compound  functional  reaction enthalpy at 298 K [kJ/mol]  entropy of reaction, ΔS<sub>rxn</sub> (T = 298 K, P = 1 bar) [J/(mol K)]
the gas-phase reaction Ga(iPr)3 + HF → Ga(iPr)2F + C3H8  PBE0-D3(BJ)  -130.3  33